First-principles data

Formula; Space group; System; Method; Remark; Result
Ti/β-Mo2N(001) (single adatom, clean surface); -; -; RPBE; the same calculation in r2SCAN+rVV10 missed its lab check on metal adatoms; adsorption energy referenced to the isolated gas-phase atom (negative if bound) -3.887 eV
monoclinic ZrO2; P2_1/c; platinum dopant on a zirconium site, charge -3, spin 1/2, about C1 symmetry, nucleus: Zr with 7 O at 2.08 to 2.31 Å and 1 Pt at 2.79 Å, 2.79 Å from the atom with the most spin; DD-PBE0 on HSE06 geometries; "hardly checked against measurements for such a metal; this charge is never the stable one; the isotropic part is numerically unsure by about 3 MHz; the isotropic part lacks core polarization"; a_iso(⁹¹Zr) 1.77 MHz
hydroxylated monoclinic HfO2(001) surface (7.6 bridging OH/nm²); -; "C atom (bonded to 3 H and C; 4.4 Å above the adsorbate-free surface's top heavy atom) of intact adsorbed acetylacetone (enol), adsorbed at a surface density of 0.95 × 10¹⁴ per cm²"; r2SCAN on r2SCAN+rVV10 geometries; at best metastable, as a reacted form is lower; "ground-state partial charge on C from Bader analysis 0.07 e; Bader charge of C with the core hole (hole charge included) -1.10 e; extra electrons in the adsorbate's Bader volumes with the core hole relative to the ground state (overestimate of charge transfer) 0.10"
a-InGaO (In:Ga = 1:1); -; "O atom (bonded to 1 In and 2 Ga; 3.01 Å from the defect) at an O vacancy with one H 4.3 Å away (charge -1; as H on metal; the missing O was bonded to 1 In and 2 Ga; the metals nearest to the vacant site are Ga at 1.6 Å, Ga at 1.7 Å, In at 1.8 Å, Ga at 2.7 Å and Ga at 4.2 Å)"; HSE06 on r2SCAN geometries; "such values missed their lab check; a learned potential made the glass; metals trap two of the electrons, and in HSE06 such forms are almost never as stable as charge +1"; C_Q(¹⁷O) 5.69 MHz